rhombohedral GeSb2Se2Te2 in #160, freestanding sheet, 2 layers | rev-vdW-DF2 (remark: doubtful) | ionization energy: 4.79 eV
(10-10) trigonal Al3Cu surface in #164, 7.3 Å film | PBEsol | mean distance to the closest neighbouring atom: 2.540 Å | film thickness t from the outermost nuclear positions: 4.903 Å | separation of the closest pair of atoms: 2.474 Å
HfTiSi2 in R-3m, (11-20) surface, 3.8 Å film | PBEsol | DOS within ~0.2 eV of E_F: 1.226 states/eV per atom
triclinic Nb2ZrHf2S10 in #1, neutral Hf on the Nb site (Hf(Nb)) (site 1 of 2), 30-atom cell | PBE+D3(BJ) | DOS within ~0.4 eV of E_F: 0.251 states/eV per atom